r2SCAN + T-matrix and Boltzmann transport predicts that a Cu_Al center in corundum (Al2O3) (neutral, 2 unpaired electrons, 1e20 defects/cm³) (remark: this method missed its lab check; leaves out scattering by the defect's spin or reorientation) has an average phonon-defect scattering rate at 2 THz due to force-constant changes only of 0.046 ns⁻¹, an average phonon-defect scattering rate at 3 THz due to force-constant changes only of 0.25 ns⁻¹, an average phonon-defect scattering rate at 4 THz due to force-constant changes only of 0.82 ns⁻¹, an average phonon-defect scattering rate at 6 THz due to force-constant changes only of 5.3 ns⁻¹, an average phonon-defect scattering rate at 8 THz due to force-constant changes only of 16 ns⁻¹ and an average phonon-defect scattering rate at 12 THz due to force-constant changes only of 32 ns⁻¹. r2SCAN+rVV10 predicts that a loss peak (mostly the N-H stretch of weakly hydrogen-bonded NH bonded to three Al) in the infrared difference spectrum (after less before, reacting groups only, field normal to the surface, 20 cm-1 line width) of the step N-H* + SiMe3(NMe2) → N-SiMe3* + HNMe2 on AlN(10-10) surface with each top-layer Al capped by one NH2 and each top-layer N by one H (0.9 nm² cell) (remark: the product may have lower forms) has a vibrational frequency in the harmonic approximation of 3299 cm^-1. r2SCAN+rVV10 gives a free-standing (01-12) film of 3 cation layers cut from α (corundum, R-3c) Ga2O3 (indexed on a 5.0 × 5.0 × 13.4 Å cell, bare) (remark: not checked against measurements; the k-mesh can miss a band edge) a bulk-based electron affinity of the surface with the higher vacuum level of 5.07 eV and an electron affinity E_vac − E_C (bulk E_C, lower of the two faces' vacuum levels) of 3.68 eV. ωB97M-V//PBE0-D3(BJ) gives the gas-phase reaction Ga(OSiMe3)3 → Ga(OSiMe3)2 + OSiMe3 (remark: not checked against measurements) a bond dissociation enthalpy (BDE) at 298 K of 445.8 kJ mol⁻¹, a reaction free energy at 298 K and 1 bar of 382 kJ mol⁻¹, a reaction free energy at 500 K and 1 bar of 336 kJ mol⁻¹ and a reaction free energy at 700 K and 1 bar of 291 kJ mol⁻¹. PBEsol gives B4 Al0.75Sc0.25N with 4.17% P occupancy of the anion site (stress-free, one quasi-random Al36Sc12P2N46 cell) a low-frequency dielectric constant for E ⊥ c, clamped cell of 10.23 and a static dielectric constant along c at fixed strain of 13.47. HISS predicts that an N dangling bond (backed by three Ga) with S in place of the N near the interface of SiO2 on the polar faces of GaN (1.0 Å into the GaN from interface 2, the N face, (000-1), of GaN against SiO2) (remark: one site in one model; the defect moves or rebonds away from this site; not checked against measurements) has a passivation reaction energy (negative if exothermic) exchanging atoms with orthorhombic S8 and N2 molecules (Fermi level at mid-gap of GaN) of -1.68 eV. ωB97M-V//ωB97X-D3(BJ) gives the gas-phase ion-pair formation e⁻ + ZrCpH3 → ZrCpH2⁺ + H⁻ + e⁻ (remark: not checked against measurements) a thermodynamic threshold energy at 0 K of 8.63 eV. r2SCAN+rVV10 predicts that perovskite CaTiO3:La,Al (3 La_Ca + 3 Al_Ti per 8 f.u.) (one quasi-random cell, stress-free, space group P1, pseudocubic axes a ≤ b ≤ c) (remark: not checked against measurements; the perovskite cell's tilts and polarity may come from its cation order; the cell is polar, so this may be a frozen ferroelectric's response; includes local shifts around the defects) has an ionic polarisation (point-charge model, formal valences) of 4.9 μC/cm2.